Compound	Space group	Theory	Theoretical direct gap E_g^dir [eV]	Theoretical electronic band gap E_g with SOC included [eV]
Sb₈Te₉	R3̄m	DFT-HSE06	0.07	0.00